Calculated properties

We ran optB88-vdW//r2SCAN+rVV10 on the reaction C4H11O3Si* + H* → C4H10 + H2O3Si* at a full inhibitor layer of butyltrihydroxysilane (bound by Si(nBu)(OH)3 + OH* → SiC4H11O3* + H2O; 4.2 per nm²) on amorphous HfO₂ with 6.7 OH/nm² (1.19 nm² supercell) (remark: r2SCAN+rVV10 missed its lab check on layers' densities and losses; one patch of a glass that a learned potential made; other bonds change too) and found that its energy of reaction to the adsorbed products is 0.09 eV, its ΔE_rxn to the separated products is 0.50 eV and its byproduct desorption energy, E_des is 0.42 eV.

When the reaction Mo(cht)(CO)3 → Mo(cht)(CO)2* + CO* (Mo(cht)(CO)3 = tricarbonyl(cycloheptatriene)molybdenum) at a full inhibitor layer of aniline (bound by aniline → C6H6N* + ½ H2; 4.5 per nm²) on clean TiN(100) (1.78 nm² supercell) is calculated with optB88-vdW//r2SCAN+rVV10 (remark: not checked against measurements; from a constrained structure, not a true saddle; the inhibitors move aside, over an unknown barrier), the ΔETS (vs. separated reactants) is 4.18 eV, the Ea from the adsorbed state is 4.82 eV and the TS energy on the inhibited surface relative to that on the uninhibited surface, each at its best site is 5.03 eV.

When the reaction C3H8ClSi* → CH2* + C2H6ClSi* at a full inhibitor layer of chlorotrimethylsilane (bound by SiMe3Cl → SiC3H8Cl* + ½ H2; 2.5 per nm²) on clean (0001) facet of Ru (1.57 nm² supercell) is calculated with transition-state theory on r2SCAN+rVV10 (remark: this method missed its lab check on layers' densities and losses; faster ways of decomposing weren't searched; some of the layer's molecules broke further as it was packed; the product can fall back, so it assumes a further step that takes 1 s; the products may lie far above their lowest places; with estimated vibrations), the log10 of the net rate per site in s⁻¹ at 150 °C, ignoring competing reactions is 3.0, the log10 of the net rate per site in s⁻¹ at 250 °C, ignoring competing reactions is 2.2, the log10 of the net rate per site in s⁻¹ at 350 °C, ignoring competing reactions is 1.7 and the log10 of the net rate per site in s⁻¹ at 450 °C, ignoring competing reactions is 1.3.

When the reaction [C4H12NSi]* + RuCpEt(CO)2 → [C4H12NSi]Ru(C5H5)Et(CO)* + CO (RuCpEt(CO)2 = dicarbonyl(cyclopentadienyl)(ethyl)ruthenium) at a full inhibitor layer of bis(dimethylamino)dimethylsilane (bound by SiMe2(NMe2)2 + H* → SiC4H12N* + C2H7N; 2.1 per nm²), less one molecule per cell, on amorphous SiO₂ with 4.1 OH/nm² (1.45 nm² supercell) is calculated with HSE06-D3(BJ)//r2SCAN+rVV10 (remark: not checked against measurements; an unconfirmed saddle; one patch of a glass that a learned potential made; the reference layer relaxed to a lower form; the slab has a lower form), the ΔETS (vs. separated reactants) is 1.83 eV and the Ea from the adsorbed state is 2.67 eV.

When the reaction Si(NCO)4 → Si(NCO)3* + NCO* at a full inhibitor layer of aniline (bound by aniline → C6H6N* + ½ H2; 5.4 per nm²), less one molecule per cell, on clean (111) facet of Cu (1.48 nm² supercell) is calculated with r2SCAN+rVV10 (remark: a surface atom is drawn up, over an unknown barrier; an unconfirmed saddle), the transition-state Si–N distance (reacting atoms) is 2.49 Å and the transition-state N–Cu distance (reacting atoms) is 2.00 Å.

We ran rev-vdW-DF2//r2SCAN+rVV10 on H2 adsorbed on a full inhibitor layer of 2,2,6,6-tetramethyl-3,5-heptanedione (enol) (bound by Hthd → C11H19O2* + ½ H2; 1.3 per nm²) on bare W(110) (1.48 nm² cell) (remark: r2SCAN+rVV10 missed its lab check on layers' densities and losses) and found that its molecular ΔE_ads (negative for binding) is -0.10 eV.